Computed values

crystal & method & remark & result \\
\hline
one CH4 molecule on suspended graphene with a pore of one removed hexagon (six atoms) & RPBE-D3(0) on r2SCAN+rVV10 geometries & r2SCAN+rVV10 missed its lab check on the few such cases measured; one such state, which may not be the lowest & E(dissociated, chemisorbed) − E(free gas + sheet) -8.47 eV \\
one N2 molecule on free-standing monolayer 1H-MoS2 with two S vacancies, one in each face at the closest possible separation & r2SCAN+rVV10 & r2SCAN+rVV10 missed its lab check on the few such cases measured; one such state, which may not be the lowest & energy of the chemisorbed state relative to the free gas molecule -2.41 eV \\